{"compound": "Ru(0001)-p(2×2)-O (θ = 1/4, hcp sites)", "system": "surface Ru atom (bonded to O and 9 Ru, and to Si of the adsorbate; 1.0 Å below the adsorbate-free surface's top heavy atom; one of 2 alike) beside intact adsorbed SiH3, surface coverage 0.99 nm⁻²", "method": "r²SCAN on r²SCAN+rVV10 geometries", "remark": "at best metastable, as a reacted form is lower", "Bader atomic charge q(Ru) in the electronic ground state [e]": 0.03, "q_Bader(Ru) with the core hole (hole charge included) [e]": -0.26, "peak-to-peak variation of the initial-state ruthenium 3d5/2 shift among like atoms [eV]": 0.12}